DFT results

Zn2BeP2 (P42/nmc), start: r²SCAN by G₀W₀@r2SCAN -> smallest vertical quasi-particle gap at the G₀W₀ level with an r²SCAN reference 1.60 eV, r2SCAN-based G0W0 direct–fundamental gap difference 0.02 eV